Computed values

rhombohedral ordered FeTe0.75S1.25 in R3, rhombohedral by r2SCAN (remark: doubtful: it includes the strain energy of another functional's geometry) => mixing energy relative to FeTe2 and FeS2 in the Pa-3 structure 103.2 meV atom⁻¹